[r²SCAN] IrFe₈ [I4/mmm, tetragonal]: total magnetic moment per atom = 2.50 Bohr magnetons per atom
[band alignment (HSE06, as a correction to r2SCAN+rVV10)] Ga₄GeSb₂Te(102) surface [I4̄2m, tetragonal] (remark: about 0.3 eV more on a face of like energy): HSE06 driving force for water oxidation at pH 7 = -0.46 eV, min(HER margin, OER margin) at pH = 7 (HSE06, most stable surface) = -0.46 eV